Calculated properties

Ca₄CuP₃ in P6₃/mmc, hexagonal / r²SCAN / electronic part of the relative permittivity (εel) 8.29 / ionic dielectric constant ε_ion 8.19 / index of refraction 2.88 / birefringence 0.161 / sub-bandgap reflectance 0.235 / optical polarizability 31.6 Å³ per formula unit
rhombohedral FLaO / r²SCAN / electronic part of the relative permittivity (εel) 3.41 / ionic dielectric constant ε_ion 10.6 / index of refraction 1.85 / birefringence 0.075 / sub-bandgap reflectance 0.088 / optical polarizability 5.09 Å³ per formula unit